Calculated properties

| crystal | symmetry | system | functional | remark | result |
|---|---|---|---|---|---|
| perovskite-type SrHfO3 co-doped on the Sr sublattice with 1 Bi and 1 Na per 8 formula units | - | most stable configuration found, fully relaxed, P1 symmetry, pseudocubic a ≤ b ≤ c, clamped single-domain values at 0 K | GGA-PBEsol | the same calculation in r2SCAN+rVV10 missed its lab check; a very soft mode makes the permittivity uncertain along one axis; functionals give different space groups; the cell is polar, so this may be a frozen ferroelectric's response | smallest principal value of the zero-frequency dielectric tensor 36.4; intermediate principal static dielectric constant 40.6; max. principal static k-value 94.4 |
| decomposition of surface-bound HCHO to surface-bound HCO and H on Mo(110) with 2.9 coadsorbed (CH3)3CN per nm² | - | A = 1.75 nm² | RPBE//rev-vdW-DF2 | - | intrinsic activation energy of the surface step, from the adsorbed reactant 0.38 eV; reverse activation barrier from the separately adsorbed products 0.78 eV |
| Ta2N | P-31m | Br migration by the interstitial mechanism, in the fastest direction, within the (001) plane, under 1 bar of Br2, as if the solution stayed dilute and no compound formed | RPBE + harmonic transition-state theory on rescaled r2SCAN geometries and vibrations | not checked against measurements; the lowest interstitial has a host atom off its site, which may take a high barrier to reach; in the undisturbed crystal it would dissolve less, bind to vacancies more strongly and perhaps move faster; the small cell strains the interstitial, raising its energy; the small cell strains the saddle, raising its energy; reaching this path from the most stable site may cost more | log10 P (permeability in atoms/m/s, T = 100 °C) -98.1; log10 P (permeability in atoms/m/s, T = 400 °C) -47.1; log10 P (permeability in atoms/m/s, T = 800 °C) -23.4 |
| hydroxylated monoclinic ZrO2(-111) surface (4.5 bridging OH/nm²) | - | surface Zr atom (bonded to 6 O, and to F of the adsorbate; 1.6 Å below the adsorbate-free surface's top heavy atom) beside intact adsorbed octafluorocyclobutane, coverage 0.75 × 10¹⁴ cm⁻² | r2SCAN on r2SCAN+rVV10 geometries | - | Zr Bader charge (ground state) 2.62 e; Bader charge on Zr in the core-hole state, including the charge of the hole 2.68 e |